We ran r2SCAN+rVV10 on the reaction Ru(dmbd)(CO)3 → Ru(dmbd)(CO)2* + CO* (Ru(dmbd)(CO)3 = tricarbonyl(2,3-dimethylbutadiene)ruthenium) at a full inhibitor layer of pyridine (bound by pyridine → pyridine*; 2.5 per nm²) on pristine Ru(0001) (in-plane cell area 1.57 nm²) (remark: other bonds change too; the inhibitors move aside, over an unknown barrier) and found that its shorter reacting Ru-C distance at the transition state is 2.27 Å, its larger reactive Ru-C separation at the transition state is 2.30 Å and its distance between the two reacting ruthenium atoms at the transition state is 2.53 Å.

We ran r2SCAN+rVV10 on the reaction Ru(tmm)(CO)3 → Ru(tmm)(CO)2* + CO* (Ru(tmm)(CO)3 = tricarbonyl(trimethylenemethane)ruthenium) at a full inhibitor layer of CF3COOH (bound by CF3COOH → C2O2F3* + ½ H2; 6.1 per nm²) on pristine Cu(111) (in-plane cell area 1.48 nm²) (remark: a surface atom is drawn up, over an unknown barrier; an unconfirmed saddle) and found that its r‡(Ru–C) for the reacting atoms is 2.67 Å and its r‡(C–Cu) for the reacting atoms is 1.82 Å.

We ran r2SCAN+rVV10 on the reaction Ru(dmbd)(CO)3 → Ru(dmbd)(CO)2* + CO* (Ru(dmbd)(CO)3 = tricarbonyl(2,3-dimethylbutadiene)ruthenium) at a full inhibitor layer of aniline (bound by aniline → C6H6N* + ½ H2; 4.5 per nm²), less one molecule per cell, on bare TiN(100) slab (in-plane cell area 1.78 nm²) and found that its r‡(Ru–C) for the reacting atoms is 2.53 Å and its r‡(C–Ti) for the reacting atoms is 2.27 Å.

We ran r2SCAN+rVV10 on the reaction Ru(tmm)(CO)3 → Ru(tmm)(CO)2* + CO* (Ru(tmm)(CO)3 = tricarbonyl(trimethylenemethane)ruthenium) at a full inhibitor layer of pyridine (bound by pyridine → C5H4N* + H*; 3.8 per nm²), less one molecule per cell, on clean C54-TiSi2(001) (in-plane cell area 1.57 nm²) (remark: the slab has a lower form) and found that its r‡(Ru–C) for the reacting atoms is 2.22 Å, its r‡(Ru–Ti) for the reacting atoms is 3.02 Å and its r‡(C–Si) for the reacting atoms is 1.94 Å.